Calculated properties

At the transition-state theory on ωB97M-V//r²SCAN+rVV10 level, the reaction O-H* + Mn(iPr-amd)2 → O-Mn(iPr-amd)* + HiPr-amd (Mn(iPr-amd)2 = bis(N,N'-diisopropylacetamidinato)manganese) on SiOCH model surface of methylated a-SiO2 (2.8 Si-CH3/nm², 1.4 OH/nm²) (supercell area 1.45 nm², p_gas = 10 Pa) (remark: not checked against measurements; an upper limit; one patch of a glass that a learned potential made; the slab may have a lower form) shows a Arrhenius activation energy of desorption of the gaseous product (250 °C) of 1.67 eV and a log10 of the rate constant of desorption of the gaseous product in s⁻¹ (250 °C) of 3.7.
At the transition-state theory on r²SCAN+rVV10 level, the reaction [C6H6N]H* + Ru(EtCp)2 → [C6H6N]Ru(EtCp)* + EtCpH (Ru(EtCp)2 = bis(ethylcyclopentadienyl)ruthenium) at a full inhibitor layer of aniline (bound by aniline → aniline*; 3.3 per nm²), less one molecule per cell, on HfO2 (amorphous, 6.7 surface F per nm²) (supercell area 1.19 nm², p_gas = 10 Pa) (remark: not checked against measurements; one patch of a glass that a learned potential made; other bonds change too; the slab has a lower form; with estimated vibrations) shows a Arrhenius activation energy of desorption of the gaseous product (250 °C) of 0.91 eV, a log10 of the prefactor of desorption of the gaseous product in s⁻¹ (250 °C) of 18.3 and a log10 of the rate constant of desorption of the gaseous product in s⁻¹ (250 °C) of 9.5.
At the transition-state theory on rev-vdW-DF2//r²SCAN+rVV10 level, the reaction Si-H* + MoOCl4 → Si-MoOCl3* + HCl on H-passivated Si(110) with a single H bonded to every outermost Si atom (supercell area 1.25 nm², p_gas = 10 Pa) (remark: not checked against measurements) shows a Arrhenius activation energy of desorption of the gaseous product (250 °C) of 0.13 eV and a log10 of the rate constant of desorption of the gaseous product in s⁻¹ (250 °C) of 12.9.
At the transition-state theory on r²SCAN+rVV10 level, the reaction Ru(EtCp)2 → C14H17Ru* + H* (by C-H scission, and then H2O leaves to the gas; Ru(EtCp)2 = bis(ethylcyclopentadienyl)ruthenium) at a full inhibitor layer of (dimethylamino)trimethylsilane (bound by SiMe3(NMe2) + H* → SiC3H9* + C2H7N; 2.7 per nm²) on amorphous MoO3 with 4.1 OH per nm² (a model of molybdenum's native oxide) (1.46 nm² cell, gas at 10 Pa) (remark: not checked against measurements; one patch of a glass that a learned potential made; with estimated vibrations) shows a Arrhenius activation energy of desorption of the gaseous product (250 °C) of 0.92 eV, a log10 of the prefactor of desorption of the gaseous product in s⁻¹ (250 °C) of 12.7 and a log10 of the rate constant of desorption of the gaseous product in s⁻¹ (250 °C) of 3.8.
At the transition-state theory on optB88-vdW//r²SCAN+rVV10 level, the reaction C8H20NSi* + H2 → SiMe2(nBu)(NMe2) + H* at a full inhibitor layer of butyl(dimethylamino)dimethylsilane (bound by SiMe2(nBu)(NMe2) → SiC8H20N* + ½ H2; 2.0 per nm²) on pristine Mo(110) (supercell area 1.54 nm², p_gas = 10 Pa) (remark: r2SCAN+rVV10 missed its lab check on layers' densities and losses) shows a Arrhenius activation energy of desorption of the gaseous product (250 °C) of 1.20 eV and a log10 of the rate constant of desorption of the gaseous product in s⁻¹ (250 °C) of 8.1.
According to transition-state theory on optB88-vdW//r²SCAN+rVV10, the reaction [C6H6N]H* + Hf(NMe2)4 → [C6H6N]Hf(NMe2)3* + HNMe2 (Hf(NMe2)4 = tetrakis(dimethylamido)hafnium) at a full inhibitor layer of aniline (bound by aniline → aniline*; 0.9 per nm²) on amorphous Al2O3 with 7.2 F per nm² (1.11 nm² cell, gas at 10 Pa) (remark: not checked against measurements; one patch of a glass that a learned potential made; the slab has a lower form; with estimated vibrations) has a Arrhenius activation energy of desorption of the gaseous product (250 °C) of 1.00 eV and a log10 of the rate constant of desorption of the gaseous product in s⁻¹ (250 °C) of 6.6.
According to transition-state theory on rev-vdW-DF2//r²SCAN+rVV10, the reaction [C4H9S]* + MoCl5 → Cl* + [C4H9S]MoCl4 at a full inhibitor layer of butanethiol (bound by BuSH → C4H9S* + ½ H2; 5.3 per nm²) on W(110), with half a layer of O in threefold hollows (2×1) (1.70 nm² cell, gas at 10 Pa) (remark: not checked against measurements; each molecule is taken to wait as the bound ion; with estimated vibrations) has a Arrhenius activation energy of desorption of the gaseous product (400 °C) of 1.08 eV and a log10 of the rate constant of desorption of the gaseous product in s⁻¹ (400 °C) of 11.4.
At the transition-state theory on optB88-vdW//r²SCAN+rVV10 level, the reaction [C4H9S]* + GaCl3 → Cl* + [C4H9S]GaCl2 at a full inhibitor layer of butanethiol (bound by BuSH → C4H9S* + ½ H2; 5.6 per nm²) on clean (100) surface of TiN (supercell area 1.78 nm², p_gas = 10 Pa) (remark: not checked against measurements; in the adsorbed product the ligand only bridges to the surface; other bonds change too; the reference layer relaxed to a lower form; with estimated vibrations) shows a Arrhenius activation energy of desorption of the gaseous product (250 °C) of 1.14 eV and a log10 of the rate constant of desorption of the gaseous product in s⁻¹ (250 °C) of 8.6.
According to transition-state theory on rev-vdW-DF2//r²SCAN+rVV10, the reaction Ru(acac)(CO)2* + H2 → RuH(CO)2* + Hacac on AlN(0001), with NH2 on three in four of the top Al atoms and NH3 on the rest, carrying the product of N-H* + Ru(acac)2(CO)2 → N-Ru(acac)(CO)2* + Hacac (supercell area 1.00 nm², p_gas = 10 Pa) (remark: not checked against measurements; the polar slab has an unscreened field; the precursor's own reaction is doubtful) has a Arrhenius activation energy of desorption of the gaseous product (250 °C) of 0.65 eV and a log10 of the rate constant of desorption of the gaseous product in s⁻¹ (250 °C) of 10.6.
According to transition-state theory on r²SCAN+rVV10, the reaction N-H* + Al(iBu)3 → N-Al(iBu)2* + isobutane (Al(iBu)3 = triisobutylaluminium) on amorphous Si3N4 with 4.3 NH2 and 4.3 NH per nm² (2.33 nm² cell, gas at 10 Pa) (remark: not checked against measurements; its edge-sharing tetrahedra may be unusually reactive; one patch of a glass that a learned potential made; the slab has a lower form) has a Arrhenius activation energy of desorption of the gaseous product (250 °C) of 0.31 eV, a log10 of the prefactor of desorption of the gaseous product in s⁻¹ (250 °C) of 15.3 and a log10 of the rate constant of desorption of the gaseous product in s⁻¹ (250 °C) of 12.3.
At the transition-state theory on optB88-vdW//r²SCAN+rVV10 level, the reaction C11H19O2* + H2 → Hthd + H* at a full inhibitor layer of 2,2,6,6-tetramethyl-3,5-heptanedione (enol) (bound by Hthd → C11H19O2* + ½ H2; 1.9 per nm²) on pristine Ru(0001) (supercell area 1.57 nm², p_gas = 10 Pa) (remark: r2SCAN+rVV10 missed its lab check on layers' densities and losses) shows a Arrhenius activation energy of desorption of the gaseous product (250 °C) of 1.39 eV and a log10 of the rate constant of desorption of the gaseous product in s⁻¹ (250 °C) of 8.4.
At the transition-state theory on HSE06-D3(BJ)//r²SCAN+rVV10 level, the reaction [C4H9O3P]H* + MoCl5 → [C4H9O3P]MoCl4* + HCl at a full inhibitor layer of butylphosphonic acid (bound by BuPO3H2 → PC4H10O3* + H*; 2.8 per nm²) on wurtzite CoO(0001) with 5.7 bridging OH per nm² (a model of cobalt's native oxide) (1.40 nm² cell, gas at 10 Pa) (remark: not checked against measurements; a chelated product may be lower; its electronic state is in doubt; the separated products may be too high; with estimated vibrations) shows a Arrhenius activation energy of desorption of the gaseous product (400 °C) of 0.54 eV and a log10 of the rate constant of desorption of the gaseous product in s⁻¹ (400 °C) of 11.2.
According to transition-state theory on rev-vdW-DF2//r²SCAN+rVV10, the reaction O-H* + MoF6 → O-MoF5* + HF (with that O pulled off the surface in the product's settled form) on hydroxylated (0001) face of hexagonal wurtzite ZnO with OH in bridging positions at 5.6 groups per nm² (supercell area 1.08 nm², p_gas = 10 Pa) (remark: not checked against measurements; the polar slab has an unscreened field) has a Arrhenius activation energy of desorption of the gaseous product (250 °C) of 0.47 eV and a log10 of the rate constant of desorption of the gaseous product in s⁻¹ (250 °C) of 10.7.
According to transition-state theory on r²SCAN+rVV10, the reaction [C6H6N]* + HfCp2Me2 → Me* + [C6H6N]Hf(C5H5)2Me (HfCp2Me2 = bis(cyclopentadienyl)dimethylhafnium) at a full inhibitor layer of aniline (bound by aniline → C6H6N* + ½ H2; 5.4 per nm²) on bare Cu(111) (1.48 nm² cell, gas at 10 Pa) (remark: not checked against measurements; a surface atom is drawn up, over an unknown barrier; with estimated vibrations) has a Arrhenius activation energy of desorption of the gaseous product (250 °C) of 1.34 eV, a log10 of the prefactor of desorption of the gaseous product in s⁻¹ (250 °C) of 18.9 and a log10 of the rate constant of desorption of the gaseous product in s⁻¹ (250 °C) of 6.0.
According to transition-state theory on optB88-vdW//r²SCAN+rVV10, the reaction O-H* + MoF6 → O-MoF5* + HF on GaN(0001) with a mixed 3:1 OH:H2O termination, one group on every top Ga atom (supercell area 1.05 nm², p_gas = 10 Pa) (remark: not checked against measurements; the polar slab has an unscreened field; the slab has a lower form) has a Arrhenius activation energy of desorption of the gaseous product (250 °C) of 0.86 eV and a log10 of the rate constant of desorption of the gaseous product in s⁻¹ (250 °C) of 8.8.
According to transition-state theory on r²SCAN+rVV10, the reaction Ge-H* + MoCl5 → Ge-MoCl4* + HCl on H-capped germanium (100)-(2×1) surface, one H on each atom of the dimers (supercell area 1.28 nm², p_gas = 10 Pa) (remark: not checked against measurements) has a Arrhenius activation energy of desorption of the gaseous product (250 °C) of 0.17 eV, a log10 of the prefactor of desorption of the gaseous product in s⁻¹ (250 °C) of 14.5 and a log10 of the rate constant of desorption of the gaseous product in s⁻¹ (250 °C) of 12.9.
According to transition-state theory on r²SCAN+rVV10, the reaction Ru(PhEt)(Et-chd) → RuC8H12* + C8H10* (and then C8H10 leaves to the gas; Ru(PhEt)(Et-chd) = (1-ethyl-1,4-cyclohexadiene)(ethylbenzene)ruthenium) on a-Ta2O5 slab with 4.7 surface OH per nm² (supercell area 1.27 nm², p_gas = 10 Pa) (remark: not checked against measurements; one patch of a glass that a learned potential made; the slab has a lower form) has a Arrhenius activation energy of desorption of the gaseous product (250 °C) of 0.63 eV, a log10 of the prefactor of desorption of the gaseous product in s⁻¹ (250 °C) of 17.3 and a log10 of the rate constant of desorption of the gaseous product in s⁻¹ (250 °C) of 11.2.